the (001) Ag$_{2}$SiS$_{3}$ surface (P2$_{1}$/c) was studied in r2SCAN, where its E$_{vac}$ − E$_{VBM}$ equals 5.7 eV. HfTi$_{2}$Ir$_{5}$ (Amm2) was studied in r2SCAN, where its shear modulus μ equals 124 GPa and its Young's modulus of elasticity equals 323 GPa. Within r2SCAN, Be$_{2}$GeSiN$_{4}$ (Pmn2$_{1}$) is found to have a calculated electronic band gap of 4.8 eV. the (231) Pt$_{4}$Zn surface (I4/m) was studied in r2SCAN, where its surface energy σ equals 1.6 J/m².